DFT results

Compound	Space group	Theory	Result
pyrite-type PtP2	Pa-3	Boltzmann transport at a constant relaxation time (r2SCAN's bands fitted to HSE06's, with spin-orbit coupling)	power factor S²σ at optimal electron doping at 600 K for a relaxation time of 10 fs 61.2 μW/(cm K²); peak thermoelectric power factor (PF) for electrons along the most favorable axis at 600 K with a constant relaxation time of 10 fs 61.2 μW/(cm K²); peak thermoelectric power factor (PF) for holes at 600 K with a constant relaxation time of 10 fs 72.0 μW/(cm K²); maximum p-type power factor along the best axis at 600 K (τ = 10 fs) 72.0 μW/(cm K²); inertial (conductivity) effective mass at 10²¹ electrons/cm³ and 600 K 1.19 m_e; n-type Seebeck coefficient S (CRTA, n = 10²¹ cm⁻³, T = 600 K) -161 μV/K
tetragonal Bi2O2Te	#139	hybrid DFT (HSE06)	calculated direct gap E_g^dir 1.66 eV